compound; space group; system; functional; remark; result
Fe4 Ge2 Lu1(1 0 0) surface; P42/mnm; t_film = 7.0 Å; HSE06 hybrid DFT; doubtful: it includes the strain energy of another functional's geometry; surface energy per unit area 1.78 J/m2
Pd1 Pt1 Ti1; Pnma; -; DFT (PBEsol); -; "a-axis lattice constant 4.925 Å; lattice parameter b 4.408 Å; c 8.216 Å"
As3 Bi1 Ir4 S4; R3; -; r2SCAN meta-GGA; -; E_f -0.57 eV per atom
Bi2 Ge1 Rh3(0 1 0) surface; Cmc21; t_film = 10.1 Å; r2SCAN+D3(BJ); doubtful: the cell, or its vacuum, may be too small for this result; surface energy per unit area 1.28 J/m2
Cd1 In1 P1 S1; R3m; gold-for-cadmium substitution, 1 in every 7 substituted; DFT (PBEsol); doubtful; "net spin magnetisation per cell 0.141 Bohr magnetons; largest local magnetic moment (spin contribution) 0.024 Bohr magnetons"
ordered LaRh2Ga1.5Al0.5; P-4m2; neutral rhodium antisite on the gallium site (5-fold site), 30-site supercell; r2SCAN meta-GGA; -; "average outward relaxation of the first-neighbor shell around the defect 0.012 Å; maximum host-atom displacement Δr_max 0.414 Å"
Mo4 Nb3 Ti1; Pmmm; -; DFT-LDA; -; average DOS within approximately ±0.4 eV of the Fermi level 0.982 states/eV per atom
Hf4SbAs2P; P-6m2; (11-20) surface, 7.5 Å film; r2SCAN+rVV10; -; E_vac − E_F 4.19 eV
Al2 Ir3 Ta1; P4/mmm; -; r2SCAN meta-GGA; -; average DOS within approximately ±0.4 eV of the Fermi level 0.287 states/eV per atom
kesterite copper zinc germanium sulfide; I-4; rhodium-for-copper substitution (site 1 of 2), 1 in every 10 substituted; r2SCAN meta-GGA; -; substitution energy 1.67 eV
ordered In0.25Ga0.75As; P3m1; neutral missing gallium atom (site 2 of 3), pure-element reservoirs, 32-atom supercell; r2SCAN+D3(BJ); doubtful; formation enthalpy 3.59 eV
RuCd6; Fm-3m; -; HSE06 hybrid DFT; -; average DOS within approximately ±0.4 eV of the Fermi level 0.349 states/eV per atom
Al2 Te5; C2/m; two-dimensional (2D) nanosheet, 1 monolayer; rVV10; -; electron affinity (EA) 3.83 eV
ordered SnSe0.25S0.75Te; Cm; -; HSEsol; -; calculated band gap E_g 0.00 eV
Ag1 F6 Sn1 Tl1; P312; -; r2SCAN meta-GGA; -; "a-axis lattice constant 6.071 Å; c 5.354 Å"
B1 Ga4 P5(11-20) surface; R3m; t_film = 3.7 Å; HSE06 hybrid DFT; -; "mean NN distance 2.162 Å; slab thickness between the outermost nuclei 2.491 Å; minimum distance between any two atoms 1.863 Å"
B-Ta2O5; C2/c; (001) surface, 5.4 Å film; DFT (PBEsol); -; surface energy per unit area 1.66 J/m2
ordered In0.875Al0.125As; I-4m2; zinc-for-indium substitution (site 2 of 2), 1 in every 14 substituted; r2SCAN meta-GGA; -; "a-axis lattice constant 8.512 Å; c 12.05 Å; average bond length at the dopant site (4 nearest neighbors) 2.457 Å; ΔV_atom/V_atom -1.569 %"
Au1 Ga2 Sn1 Sr1(1 0 0) surface; Imm2; t_film = 4.4 Å; DFT-LDA; -; calculated band gap E_g 0.00 eV
Fe2 Ni1 Pd1; I4/mmm; -; MACE-MPA-0 (machine-learned potential); -; "elastic stiffness c44 96.50 GPa; Poisson's ratio (Hill) 0.314"
Au1 Ge1 Zn1(1 1 0) surface; F-43m; t_film = 8.6 Å; HSE06 hybrid DFT; doubtful: it includes the strain energy of another functional's geometry; surface energy per unit area 0.83 J/m2
Co1 Ge1 W1; P-62m; -; HSE06 hybrid DFT; -; calculated band gap E_g 0.00 eV
TaSi2; P3212; Sc substituting for Ta, 1 in 9; r2SCAN+rVV10; -; substitution energy 0.17 eV
Mg13 Mn1(1 1 0) surface; C2/m; t_film = 14.2 Å; r2SCAN meta-GGA; not the ground state; net magnetic moment μ 0.25 μB/atom